We ran r2SCAN+U on SrCrAsO6 (P312) and found that its net magnetic moment μ is 0.11 μB per atom.
When MgTiRhGa (F-43m) is calculated with DFT-r2SCAN (remark: signs depend on the cell's orientation), the electronic contribution to the electro-optic coefficient r41 is -0.25 pm/V.
When Cd2SeS (P-4m2) is calculated with r2SCAN + spin-orbit coupling, the intrinsic carrier concentration n_i at T = 900 K is 1.8e+16 cm^-3.
When TlNbOBr4 (C2) is calculated with HSE06 + spin-orbit coupling, the σ/τ (undoped, best-conducting axis, 900 K) is 0.00044 ×10¹⁸ per Ω m s, the undoped electrical conductivity normalised by relaxation time τ (second principal axis, 900 K) is 0.00011 ×10¹⁸ per Ω m s and the undoped conductivity-to-relaxation-time ratio in the third most conductive principal direction at 900 K is 4.9e-05 ×10¹⁸ per Ω m s.
When LiTlHPO3 (C2) is calculated with r2SCAN and r2SCAN+rVV10 (remark: signs depend on the cell's orientation), the r43^ion is -3.49 pm/V, the r22^ion is 1.76 pm/V, the r32^ion is -0.66 pm/V, the r52^ion is -0.84 pm/V, the r12^ion is 0.78 pm/V and the r41^ion is -0.47 pm/V.
When ZrTa2N (P4/nmm) is calculated with PBEsol + spin-orbit coupling, the energy of the highest-frequency phonon mode is 71 meV.
We ran r2SCAN+U on BaLa2CoO5 (Immm) (remark: has imaginary modes; without LO-TO splitting) and found that its ω_max(Γ) is 663 1/cm.
We ran r2SCAN + spin-orbit coupling on electron transport in AgTaTeO6 (P-31c) (remark: The undoped crystal's own electrons and holes change the coefficient by 10 μV/K or more up to 10¹⁸ per cm³ at 900 K, and the second set's often at heavier doping and lower temperature too. Those values hang on the gap, and on giving electrons and holes the same relaxation time. r2SCAN usually makes a gap too narrow. HSE06 gives these bands a gap of 2.26 eV) and found that its thermopower at 900 K for a doping level of 1e+18 cm⁻³ is -575 μV K⁻¹, its thermopower at 900 K for a doping level of 1e+19 cm⁻³ is -454 μV K⁻¹, its thermopower at 900 K for a doping level of 1e+20 cm⁻³ is -258 μV K⁻¹ and its thermopower at 900 K for a doping level of 1e+21 cm⁻³ is -75 μV K⁻¹.
When electron transport in BaZnO2 (Cmcm) is calculated with HSE06 + spin-orbit coupling, the largest ratio of power factor to scattering time at room temperature is 2.4 ×10¹⁰ W/(m K² s), the largest ratio of power factor to scattering time at 600 K is 8.2 ×10¹⁰ W/(m K² s) and the largest ratio of power factor to scattering time at 900 K is 17 ×10¹⁰ W/(m K² s).
We ran HSE06 + spin-orbit coupling on electron transport in Zn2SiO4-II and found that its thermopower at 600 K for a doping level of 1e+18 cm⁻³ is -454 μV K⁻¹, its thermopower at 600 K for a doping level of 1e+19 cm⁻³ is -260 μV K⁻¹ and its thermopower at 600 K for a doping level of 1e+20 cm⁻³ is -97 μV K⁻¹.
We ran HSE06 + spin-orbit coupling on SrAg2SnS4 (I222) and found that its intrinsic carrier concentration n_i at T = 600 K is 3.8e+14 cm^-3 and its intrinsic carrier concentration n_i at T = 900 K is 2.6e+16 cm^-3.
When Ca3Fe2O5Cl2 (I4/mmm) is calculated with r2SCAN+U+rVV10 and HSE06 (remark: has imaginary modes), the ε_∞ is 4.15, the RI is 2.04, the birefringence is 0.092, the R (below E_g) is 0.117, the electronic part of the polarisability (α_el) is 20.8 Å³ per formula unit and the highest infrared-active longitudinal optical mode frequency is 819 1/cm.